InTi8Sn7F48 [P4/mmm] was studied in DFT-r2SCAN, where its enthalpy of formation equals -3.15 eV atom⁻¹. Within r2SCANh, ZnBeSi<sub>2</sub>N<sub>4</sub> [I-4] is found to have an enthalpy of formation of -1.15 eV atom⁻¹. Ni<sub>3</sub>Nb<sub>7</sub>O<sub>20</sub> [Amm2] was studied in DFT-r2SCAN, where its enthalpy of formation equals -2.55 eV atom⁻¹. Hg<sub>2</sub>CdZnS<sub>4</sub> [Pmm2] was studied in DFT-r2SCAN, where its enthalpy of formation equals -0.54 eV atom⁻¹. Zr<sub>2</sub>CCl [R-3m] was studied in r2SCAN+rVV10, where its enthalpy of formation equals -1.23 eV atom⁻¹. Within r2SCAN+rVV10, CuBS<sub>2</sub> [Pca2<sub>1</sub>] is found to have an enthalpy of formation of -0.46 eV atom⁻¹. InGaAs<sub>2</sub> [P-42c] was studied in r2SCAN+rVV10, where its enthalpy of formation equals -0.39 eV atom⁻¹. Within DFT-r2SCAN, KNbN2 [P41212] is found to have an enthalpy of formation of -1.00 eV atom⁻¹.